{"compound": "amorphous Si3N4 with 4.3 NH2 and 4.3 NH per nm²", "system": "reaction N-H* + Hf(MeCp)2Me2 → N-Hf(MeCp)2Me* + CH4 (Hf(MeCp)2Me2 = dimethylbis(methylcyclopentadienyl)hafnium) at a full inhibitor layer of acetylacetone (enol) (bound by Hacac + NH2* → C5H7O2* + NH3; 3.4 per nm²), 1.16 nm² cell, gas at 10 Pa", "method": "transition-state theory on ωB97M-V//r²SCAN+rVV10", "remark": "not checked against measurements; from a constrained structure, not a true saddle; its edge-sharing tetrahedra may be unusually reactive; one patch of a glass that a learned potential made; the slab has a lower form; with estimated vibrations", "log10 of the forward rate constant from the adsorbed state (s⁻¹) at 250 °C": -71.4}